rev-vdW-DF2 predicts that the (100) surface of CaZn2AlSi (I-4m2) (8.0 Å film) (remark: doubtful: it includes the strain energy of another functional's geometry) has a surface energy σ of 0.98 J/m².
GAM predicts that the (110) facet of Nb8W (#139) (6.9 Å thick layer) (remark: doubtful: it includes the strain energy of another functional's geometry) has a surface energy σ of 2.65 J/m².
r2SCAN meta-GGA predicts that the (010) surface of ZnInNO (Pmc21) (17.4 Å film) has a surface energy σ of 1.73 J/m².
r²SCAN+SOC gives the (110) surface of PdCuZnAl (F-43m) (6.3 Å film) a surface energy σ of 1.36 J/m².
vdW-DF gives the (100) surface of Nb2Co2In (P4/mbm) (3.5 Å film) (remark: doubtful: it includes the strain energy of another functional's geometry) a surface energy σ of 2.11 J/m².
r²SCAN+D3(BJ) predicts that the (100) surface of MgZn2S2Se (Imm2) (5.8 Å film) has a surface energy σ of 0.69 J/m².
HSE06 hybrid DFT gives the (100) facet of Cl6K2LiSc (#87) (10.3 Å thick layer) a surface energy σ of 0.25 J/m².
PBEsol+D3(BJ) gives the (001) facet of AuCsSe3 (#15) (14.1 Å thick layer) (remark: doubtful: it includes the strain energy of another functional's geometry) a surface energy σ of 0.27 J/m².
r2SCAN meta-GGA gives the (11-20) facet of Cl6MgRbRh (#149) (6.2 Å thick layer) a surface energy σ of 0.34 J/m².
r2SCAN meta-GGA predicts that the (110) facet of Ag2W5 (#12) (8.7 Å thick layer) has a surface energy σ of 2.79 J/m².
SevenNet-l3i5 (machine-learned potential) gives the (101) surface of MgSc3Ni2 (P4/mmm) (9.1 Å film) a surface energy σ of 1.15 J/m².
HISS gives the (11-20) facet of barium iridate (#186) (11.4 Å thick layer) (remark: doubtful: it includes the strain energy of another functional's geometry) a surface energy σ of 0.68 J/m².
MS1 gives the (11-20) facet of AsHfPZr (#187) (9.2 Å thick layer) (remark: doubtful: it includes the strain energy of another functional's geometry) a surface energy σ of 1.67 J/m².
rMS-RPBEl gives the (010) surface of BiTeS (C2/m) (4.3 Å film) (remark: doubtful: it includes the strain energy of another functional's geometry) a surface energy σ of 0.12 J/m².
PET-OMat-S (machine-learned potential) gives the (11-20) facet of Ba2CuPtZn6 (#166) (9.9 Å thick layer) a surface energy σ of 0.68 J/m².
r²SCAN+D4 predicts that the (001) facet of MgNaSb (#129) (7.6 Å thick layer) (remark: doubtful: it includes the strain energy of another functional's geometry) has a surface energy σ of 0.29 J/m².
DFT-LDA gives the (010) facet of ordered CdS0.75Se0.25 (#12) (5.8 Å thick layer) (remark: doubtful: it includes the strain energy of another functional's geometry) a surface energy σ of 0.91 J/m².
r²SCAN+D3(BJ)-ATM gives the (010) facet of Ag5Ba6Pd (#65) (16.7 Å thick layer) a surface energy σ of 0.56 J/m².
DFT (PBEsol) gives the (001) surface of Ti3Ni2Si4 (C2/m) (20.4 Å film) a surface energy σ of 1.74 J/m².
DFT (PBEsol) gives the (10-11) surface of Cu2Sb3 (R-3c) (5.6 Å film) a surface energy σ of 0.48 J/m².
r2SCAN meta-GGA predicts that the (100) facet of As3BGa2 (#119) (5.6 Å thick layer) has a surface energy σ of 0.82 J/m².
DFT (PBEsol) gives the (010) facet of CaP2SrZn (#36) (8.0 Å thick layer) a surface energy σ of 0.90 J/m².
DFT (PBEsol) gives the (11-20) facet of C2PSeTi4 (#187) (6.4 Å thick layer) a surface energy σ of 2.36 J/m².
vdW-DF-C09 predicts that the (110) surface of LaCuO3 (Pbcm) (7.6 Å film) (remark: doubtful: it includes the strain energy of another functional's geometry) has a surface energy σ of 1.37 J/m².